Relaxed structures from a DFT study of Zn on Ga's site at the As core of the Lomer edge dislocation in GaAs (F-43m)

They can include metastable forms and reference structures, such as a clean host or a free molecule. Learned potentials proposed many of the starting structures, and made any amorphous part.

The defect in the dipole's cell (As280Ga279Zn, net moment 0.3 μB), relaxed in r2SCAN:
560
Lattice="19.9079 -20.1493 -2.0116 19.9108 20.1493 1.9971 0 0 16.0337" pbc="T T T"
Ga 19.943 -18.001 -0.012
As 22.042 -16.565 -0.011
As 18.073 -16.501 -0.007
Ga 24.437 -12.285 -0.011
Ga 20.446 -12.248 -0.01
Ga 16.549 -12.142 -0.009
Ga 12.633 -11.977 -0.008
As 26.515 -10.886 -0.011
As 18.535 -10.752 -0.008
As 22.459 -10.811 -0.01
As 10.616 -10.669 -0.004
As 14.64 -10.675 -0.008
Ga 8.624 -6.672 -0.002
Ga 12.601 -6.673 -0.007
Ga 16.508 -6.562 -0.008
Ga 20.381 -6.475 -0.009
Ga 24.394 -6.464 -0.01
Ga 28.488 -6.371 -0.011
Ga 32.58 -6.376 -0.011
As 10.614 -5.364 -0.004
As 6.718 -5.223 -0.002
As 14.51 -5.224 -0.006
As 18.365 -5.036 -0.008
As 22.329 -5.026 -0.009
As 26.37 -4.971 -0.01
As 34.683 -4.972 -0.013
As 30.535 -4.849 -0.012
Ga 9.394 -1.241 -0.005
Ga 11.829 -1.243 -0.003
Ga 5.544 -0.823 -0.002
Ga 15.681 -0.823 -0.006
Ga 1.53 -0.739 -0.001
Ga 19.699 -0.742 -0.007
Ga 23.74 -0.695 -0.008
Zn 33.24 -0.654 -0.011
Ga 37.29 -0.672 -0.015
Ga 27.85 -0.607 -0.011
Ga 32.252 2.669 1.944
As 19.539 -19.402 1.992
Ga 18.294 -15.093 1.995
Ga 22.258 -15.143 1.994
As 20.331 -13.669 1.996
As 24.348 -13.74 1.993
As 16.474 -13.517 1.996
Ga 18.539 -9.36 1.996
Ga 22.465 -9.366 1.994
Ga 26.509 -9.394 1.993
Ga 10.615 -9.328 2
Ga 14.633 -9.33 1.996
As 8.604 -8.013 2.002
As 12.626 -8.014 1.998
As 16.585 -7.931 1.997
As 20.479 -7.899 1.995
As 24.472 -7.927 1.994
As 28.517 -7.877 1.992
Ga 10.61 -4.032 2
Ga 6.833 -3.862 2.003
Ga 14.39 -3.863 1.997
Ga 18.169 -3.624 1.996
Ga 22.145 -3.594 1.995
Ga 26.248 -3.51 1.992
Ga 34.786 -3.519 2.004
Ga 30.591 -3.359 2.006
As 8.785 -2.516 1.998
As 12.439 -2.518 2.003
As 5.108 -2.215 2.001
As 16.116 -2.214 1.998
As 20.057 -2.147 1.997
As 24.071 -2.116 1.994
As 36.966 -2.116 1.983
As 28.25 -2.023 1.99
As 32.814 -2.025 1.982
Ga 8.181 1.906 2
Ga 13.043 1.905 2.001
Ga 4.05 2.098 2.002
Ga 17.178 2.095 1.998
Ga 21.195 2.146 1.997
Ga 25.136 2.207 1.993
Ga 35.931 2.205 1.959
Ga 28.793 2.694 1.992
As 10.615 3.101 2.001
As 6.24 3.463 2
As 14.99 3.459 2.001
As 19.098 3.581 2
As 23.071 3.639 1.998
As 26.769 3.942 1.996
As 34.278 3.928 1.989
As 30.532 4.285 1.996
Ga 8.603 7.716 2.001
Ga 12.632 7.715 2
Ga 16.705 7.861 2
Ga 20.696 7.898 1.999
Ga 24.591 8.011 1.997
Ga 28.509 8.174 1.994
As 10.617 9.239 2
As 14.628 9.26 2
As 18.683 9.332 2
As 22.604 9.397 1.998
As 26.501 9.476 1.997
Ga 24.63 13.588 1.997
Ga 16.747 13.685 1.999
Ga 20.757 13.676 1.998
As 18.809 15.124 1.998
As 22.773 15.112 1.997
Ga 19.939 -18.005 3.997
As 22.037 -16.566 3.997
As 18.065 -16.51 3.997
Ga 24.436 -12.286 3.997
Ga 20.445 -12.249 4
Ga 16.548 -12.142 3.999
Ga 12.634 -11.976 4.003
As 26.514 -10.887 3.997
As 18.535 -10.753 4
As 22.458 -10.812 3.998
As 10.616 -10.669 4.004
As 14.641 -10.673 4.001
Ga 8.624 -6.671 4.007
Ga 12.601 -6.672 4.001
Ga 16.507 -6.562 4
Ga 20.38 -6.475 3.999
Ga 24.392 -6.465 3.997
Ga 28.478 -6.382 4
Ga 32.58 -6.386 4.001
As 10.614 -5.363 4.004
As 6.718 -5.223 4.006
As 14.509 -5.223 4.002
As 18.364 -5.036 4
As 22.328 -5.026 3.999
As 26.368 -4.973 3.996
As 34.69 -4.989 4.001
As 30.525 -4.868 3.999
Ga 9.393 -1.241 4.004
Ga 11.829 -1.242 4.005
Ga 5.541 -0.823 4.006
Ga 15.681 -0.823 4.002
Ga 1.523 -0.741 4.005
Ga 19.7 -0.742 4.001
Ga 23.741 -0.697 3.998
Ga 37.297 -0.698 3.985
Ga 27.838 -0.621 3.99
Ga 33.204 -0.65 3.98
As 7.742 0.524 4.003
As 13.483 0.522 4.006
As 3.666 0.694 4.005
As 17.559 0.692 4.003
As 21.593 0.746 4.001
As 25.632 0.82 3.999
As 35.41 0.823 3.978
As 31.777 1.348 3.981
As 29.29 1.352 3.993
Ga 10.616 4.63 4.005
Ga 6.404 4.907 4.004
Ga 14.827 4.905 4.005
Ga 18.882 5.005 4.003
Ga 22.851 5.053 4.002
Ga 26.678 5.311 4
Ga 34.37 5.3 3.987
Ga 30.528 5.581 3.996
As 8.582 6.209 4.005
As 12.65 6.208 4.004
As 16.792 6.405 4.005
As 20.812 6.474 4.003
As 24.663 6.636 4.002
As 28.517 6.843 4
As 32.538 6.842 3.996
Ga 10.62 10.746 4.005
Ga 14.637 10.753 4.005
Ga 18.677 10.78 4.003
Ga 22.6 10.791 4.002
Ga 26.507 10.82 4.001
As 16.671 12.218 4.003
As 20.661 12.25 4.002
As 24.555 12.219 4.001
As 12.629 12.269 4.004
Ga 22.965 16.526 4.001
Ga 18.986 16.561 4
As 21.078 18.002 3.998
As 19.541 -19.403 6.004
Ga 18.288 -15.099 6.003
Ga 22.255 -15.144 6.002
As 20.326 -13.673 6.002
As 24.346 -13.741 6.001
As 16.475 -13.516 6.005
Ga 18.538 -9.36 6.004
Ga 22.464 -9.366 6.002
Ga 26.506 -9.398 6.002
Ga 10.615 -9.327 6.008
Ga 14.634 -9.329 6.005
As 8.604 -8.013 6.011
As 12.626 -8.013 6.006
As 16.585 -7.93 6.005
As 20.478 -7.899 6.004
As 24.472 -7.928 6.002
As 28.513 -7.883 6.002
Ga 10.61 -4.032 6.008
Ga 6.833 -3.862 6.011
Ga 14.389 -3.862 6.006
Ga 18.169 -3.625 6.005
Ga 22.143 -3.595 6.003
Ga 26.236 -3.519 6.001
Ga 34.817 -3.526 5.999
Ga 30.537 -3.371 6.001
As 8.785 -2.516 6.007
As 12.438 -2.517 6.011
As 5.108 -2.215 6.01
As 16.116 -2.214 6.007
As 20.056 -2.147 6.005
As 24.069 -2.116 6.003
As 36.977 -2.116 5.995
As 28.235 -2.022 6
As 32.82 -2.025 6.006
Ga 8.179 1.906 6.008
Ga 13.043 1.905 6.009
Ga 4.046 2.096 6.01
Ga 17.179 2.095 6.007
Ga 21.197 2.145 6.005
Ga 25.137 2.205 6.003
Ga 35.913 2.198 5.985
Ga 28.797 2.683 5.998
Ga 32.26 2.676 5.989
As 10.614 3.101 6.008
As 6.237 3.462 6.008
As 14.991 3.459 6.009
As 19.099 3.58 6.008
As 23.073 3.638 6.006
As 26.773 3.937 6.003
As 34.28 3.935 5.997
As 30.53 4.281 6
Ga 8.602 7.715 6.009
Ga 12.632 7.714 6.009
Ga 16.705 7.86 6.009
Ga 20.697 7.897 6.007
Ga 24.591 8.011 6.006
Ga 28.509 8.175 6.003
As 10.617 9.237 6.008
As 14.628 9.259 6.008
As 18.684 9.332 6.008
As 22.604 9.398 6.006
As 26.502 9.476 6.006
Ga 24.631 13.588 6.005
Ga 16.756 13.674 6.011
Ga 20.758 13.675 6.006
As 18.811 15.123 6.004
As 22.774 15.113 6.005
Ga 19.939 -18.005 8.011
As 22.037 -16.566 8.007
As 18.065 -16.511 8.009
Ga 24.435 -12.287 8.005
Ga 20.445 -12.249 8.006
Ga 16.548 -12.142 8.01
Ga 12.634 -11.976 8.011
As 26.512 -10.89 8.006
As 18.535 -10.753 8.008
As 22.458 -10.812 8.005
As 10.616 -10.669 8.012
As 14.641 -10.674 8.009
Ga 8.624 -6.671 8.015
Ga 12.601 -6.672 8.01
Ga 16.507 -6.562 8.009
Ga 20.379 -6.476 8.008
Ga 24.389 -6.468 8.007
Ga 28.475 -6.384 8.006
Ga 32.58 -6.387 8.005
As 10.614 -5.363 8.013
As 6.718 -5.223 8.015
As 14.509 -5.223 8.011
As 18.364 -5.036 8.009
As 22.327 -5.026 8.008
As 26.365 -4.974 8.007
As 34.688 -4.981 8.005
As 30.526 -4.863 8.005
Ga 9.393 -1.241 8.012
Ga 11.829 -1.242 8.014
Ga 5.541 -0.823 8.015
Ga 15.681 -0.823 8.011
Ga 1.524 -0.742 8.016
Ga 19.7 -0.743 8.01
Ga 23.74 -0.698 8.008
Ga 37.305 -0.701 8.003
Ga 27.834 -0.623 8.007
Ga 33.223 -0.625 8.003
As 7.741 0.523 8.012
As 13.483 0.522 8.014
As 3.666 0.694 8.014
As 17.559 0.692 8.011
As 21.593 0.745 8.01
As 25.632 0.82 8.009
As 35.418 0.822 8.002
As 29.285 1.35 8.006
As 31.772 1.35 8.005
Ga 10.615 4.629 8.013
Ga 6.402 4.906 8.012
Ga 14.827 4.904 8.013
Ga 18.883 5.004 8.012
Ga 22.852 5.052 8.01
Ga 26.682 5.307 8.007
Ga 34.372 5.303 8.003
Ga 30.529 5.577 8.005
As 8.581 6.207 8.012
As 12.65 6.206 8.012
As 16.793 6.404 8.013
As 20.814 6.473 8.011
As 24.666 6.634 8.009
As 28.519 6.841 8.007
As 32.537 6.841 8.004
Ga 10.618 10.741 8.014
Ga 14.639 10.748 8.013
Ga 18.68 10.776 8.014
Ga 22.6 10.791 8.01
Ga 26.506 10.821 8.009
As 16.674 12.211 8.014
As 20.661 12.25 8.01
As 24.555 12.22 8.009
As 12.629 12.263 8.014
Ga 22.966 16.525 8.009
Ga 18.994 16.554 8.009
As 21.079 18.003 8.007
As 19.54 -19.402 10.016
Ga 18.294 -15.093 10.012
Ga 22.258 -15.143 10.011
As 20.331 -13.669 10.01
As 24.347 -13.74 10.01
As 16.474 -13.518 10.014
Ga 18.539 -9.36 10.012
Ga 22.464 -9.366 10.01
Ga 26.505 -9.398 10.009
Ga 10.615 -9.328 10.017
Ga 14.633 -9.33 10.014
As 8.604 -8.014 10.019
As 12.626 -8.014 10.014
As 16.584 -7.931 10.013
As 20.478 -7.899 10.012
As 24.471 -7.928 10.011
As 28.513 -7.883 10.009
Ga 10.61 -4.032 10.017
Ga 6.833 -3.862 10.02
Ga 14.389 -3.862 10.014
Ga 18.169 -3.625 10.013
Ga 22.143 -3.595 10.013
Ga 26.236 -3.519 10.012
Ga 34.817 -3.526 10.01
Ga 30.538 -3.371 10.01
As 8.785 -2.516 10.015
As 12.438 -2.517 10.02
As 5.108 -2.215 10.019
As 16.116 -2.214 10.015
As 20.056 -2.147 10.014
As 24.069 -2.116 10.013
As 36.977 -2.116 10.01
As 28.235 -2.022 10.014
As 32.821 -2.024 10.003
Ga 8.179 1.906 10.017
Ga 13.043 1.905 10.018
Ga 4.046 2.096 10.019
Ga 17.179 2.095 10.015
Ga 21.197 2.145 10.014
Ga 25.136 2.205 10.015
Ga 35.913 2.198 10.018
Ga 28.797 2.683 10.014
Ga 32.26 2.677 10.02
As 10.614 3.1 10.017
As 6.237 3.462 10.017
As 14.991 3.459 10.018
As 19.099 3.58 10.016
As 23.073 3.638 10.015
As 26.774 3.937 10.012
As 34.28 3.935 10.009
As 30.529 4.281 10.011
Ga 8.601 7.713 10.017
Ga 12.632 7.712 10.017
Ga 16.706 7.858 10.017
Ga 20.699 7.895 10.016
Ga 24.591 8.011 10.012
Ga 28.51 8.175 10.01
As 10.616 9.234 10.017
As 14.629 9.256 10.017
As 18.686 9.328 10.017
As 22.605 9.397 10.014
As 26.502 9.476 10.012
Ga 24.631 13.588 10.014
Ga 16.756 13.676 10.016
Ga 20.759 13.674 10.015
As 18.812 15.123 10.014
As 22.773 15.113 10.014
Ga 19.943 -18.001 12.02
As 22.042 -16.564 12.015
As 18.074 -16.501 12.013
Ga 24.437 -12.286 12.014
Ga 20.446 -12.248 12.015
Ga 16.549 -12.142 12.018
Ga 12.633 -11.978 12.021
As 26.514 -10.887 12.015
As 18.535 -10.752 12.016
As 22.459 -10.811 12.014
As 10.616 -10.669 12.021
As 14.64 -10.675 12.017
Ga 8.624 -6.672 12.023
Ga 12.601 -6.673 12.018
Ga 16.507 -6.562 12.017
Ga 20.38 -6.476 12.016
Ga 24.391 -6.466 12.016
Ga 28.477 -6.383 12.012
Ga 32.58 -6.385 12.009
As 10.614 -5.364 12.021
As 6.718 -5.223 12.023
As 14.509 -5.224 12.019
As 18.364 -5.036 12.017
As 22.328 -5.026 12.017
As 26.367 -4.973 12.017
As 34.69 -4.988 12.009
As 30.524 -4.868 12.011
Ga 9.393 -1.241 12.021
Ga 11.829 -1.242 12.023
Ga 5.541 -0.823 12.024
Ga 15.681 -0.823 12.019
Ga 1.523 -0.741 12.026
Ga 19.7 -0.742 12.019
Ga 23.741 -0.697 12.019
Ga 37.298 -0.697 12.02
Ga 27.837 -0.621 12.024
Ga 33.205 -0.65 12.028
As 7.742 0.524 12.021
As 13.483 0.522 12.023
As 3.667 0.694 12.024
As 17.559 0.692 12.02
As 21.593 0.746 12.019
As 25.632 0.82 12.019
As 35.41 0.823 12.025
As 31.777 1.349 12.029
As 29.29 1.351 12.019
Ga 10.615 4.629 12.021
Ga 6.403 4.907 12.021
Ga 14.827 4.904 12.022
Ga 18.882 5.004 12.02
Ga 22.851 5.053 12.019
Ga 26.679 5.311 12.014
Ga 34.37 5.3 12.02
Ga 30.528 5.581 12.015
As 8.582 6.208 12.022
As 12.65 6.206 12.022
As 16.793 6.404 12.022
As 20.813 6.473 12.021
As 24.664 6.636 12.016
As 28.517 6.843 12.014
As 32.538 6.842 12.012
Ga 10.618 10.741 12.02
Ga 14.639 10.748 12.02
Ga 18.681 10.776 12.019
Ga 22.601 10.791 12.019
Ga 26.507 10.82 12.017
As 16.674 12.212 12.018
As 20.661 12.249 12.019
As 24.556 12.219 12.017
As 12.629 12.263 12.019
Ga 22.966 16.525 12.018
Ga 18.994 16.554 12.02
As 21.08 18.003 12.018
As 19.55 -19.403 14.021
Ga 18.295 -15.092 14.02
Ga 22.259 -15.142 14.019
As 20.332 -13.668 14.019
As 24.349 -13.739 14.018
As 16.475 -13.516 14.022
Ga 18.539 -9.36 14.021
Ga 22.465 -9.366 14.019
Ga 26.509 -9.394 14.019
Ga 10.615 -9.328 14.025
Ga 14.633 -9.331 14.021
As 8.604 -8.014 14.028
As 12.626 -8.014 14.023
As 16.585 -7.931 14.022
As 20.479 -7.899 14.02
As 24.473 -7.927 14.02
As 28.516 -7.877 14.02
Ga 10.61 -4.032 14.025
Ga 6.833 -3.862 14.028
Ga 14.39 -3.863 14.023
Ga 18.169 -3.625 14.021
Ga 22.145 -3.594 14.021
Ga 26.247 -3.51 14.021
Ga 34.784 -3.517 14.005
Ga 30.593 -3.36 14.003
As 8.785 -2.516 14.024
As 12.439 -2.518 14.028
As 5.108 -2.215 14.028
As 16.116 -2.214 14.024
As 20.057 -2.147 14.022
As 24.071 -2.116 14.022
As 36.965 -2.116 14.022
As 28.251 -2.023 14.022
As 32.813 -2.022 14.028
Ga 8.181 1.906 14.025
Ga 13.043 1.905 14.026
Ga 4.05 2.098 14.027
Ga 17.179 2.095 14.024
Ga 21.195 2.146 14.023
Ga 25.135 2.207 14.024
Ga 35.931 2.205 14.044
Ga 28.793 2.694 14.02
As 10.615 3.101 14.026
As 6.24 3.463 14.025
As 14.99 3.459 14.027
As 19.098 3.581 14.025
As 23.071 3.638 14.023
As 26.769 3.942 14.017
As 34.278 3.928 14.018
As 30.532 4.285 14.015
Ga 8.602 7.715 14.026
Ga 12.632 7.714 14.025
Ga 16.705 7.86 14.025
Ga 20.697 7.897 14.024
Ga 24.591 8.011 14.022
Ga 28.509 8.175 14.019
As 10.617 9.237 14.026
As 14.628 9.259 14.026
As 18.684 9.332 14.026
As 22.604 9.397 14.023
As 26.501 9.476 14.021
Ga 24.631 13.588 14.022
Ga 16.756 13.674 14.021
Ga 20.759 13.675 14.024
As 18.811 15.123 14.025
As 22.774 15.112 14.022
Ga 32.252 2.669 14.066
As 7.744 0.524 16.029
As 13.483 0.522 16.031
As 3.672 0.695 16.031
As 17.558 0.692 16.028
As 21.592 0.746 16.027
As 25.631 0.819 16.026
As 35.408 0.834 16.018
As 31.764 1.29 16.022
As 29.288 1.37 16.023
Ga 10.616 4.63 16.03
Ga 6.404 4.908 16.03
Ga 14.827 4.905 16.03
Ga 18.881 5.005 16.029
Ga 22.85 5.054 16.027
Ga 26.679 5.31 16.024
Ga 34.373 5.299 16.021
Ga 30.525 5.577 16.022
As 8.583 6.209 16.03
As 12.65 6.208 16.03
As 16.792 6.405 16.03
As 20.812 6.474 16.029
As 24.664 6.636 16.026
As 28.517 6.843 16.023
As 32.537 6.839 16.021
Ga 10.62 10.746 16.029
Ga 14.637 10.753 16.029
Ga 18.678 10.78 16.029
Ga 22.6 10.791 16.027
Ga 26.507 10.82 16.026
As 16.672 12.217 16.029
As 20.661 12.25 16.028
As 24.555 12.219 16.026
As 12.629 12.269 16.03
Ga 22.965 16.526 16.027
Ga 18.985 16.561 16.029
As 21.078 18.002 16.027
